compound  symmetry  system  method  remark  result
CaB2N3H13  P21/c  C substituting for N (site 3 of 3), 1 in 12  HSE06+D3  doubtful: two programs disagree under rVV10  lattice parameter b 7.015 Å
WC-type molybdenum mononitride  -  La replacing Mo (La(Mo)), 25% La doping  PBEsol+DMFT  -  largest local d moment surviving at long times in the paramagnet 0.103 μ_B; maximum equal-time d-shell moment 1.681 μ_B
ditungsten boride  I4/mcm  Al replacing B (Al(B)), 1 out of 8  HISS  -  mean density of states in a window of roughly ±0.4 eV centred on EF 0.371 states/eV per atom
SrYCuSeTe2  Cmcm  Hg replacing Cu (Hg(Cu)), 1 out of 6  PBEsol  -  energy of substitution 1.12 eV
chalcopyrite zinc silicon arsenide  -  Co replacing Si (Co(Si)), 1 out of 10  PBEsol  -  total spin magnetic moment of the cell 1 μ_B; largest atomic spin magnetic moment 0.749 μ_B
TaMnRuGa  F-43m  -  PBEsol+DMFT  -  largest local d moment surviving at long times in the paramagnet 1.039 μ_B; maximum equal-time d-shell moment 2.125 μ_B
double perovskite MgLa2GeO6  -  -  HSE06  -  theoretical largest gap near EF 6.146 eV; theoretical energy separation between the highest filled and lowest empty states 6.146 eV
La2Co2Ge2N  C2/m  -  PBEsol  without LO-TO splitting  highest phonon wavenumber at q = 0 (without LO–TO splitting) 737 cm⁻¹